Crystal, Functional, Remark, Shortest Si-Si distance [Å], Shortest Si-W distance [Å], Shortest W-W distance [Å]
Σ5 (001) twist grain boundary in C11b WSi2, r²SCAN, a lower structure may exist, 2.31, 2.39, 2.96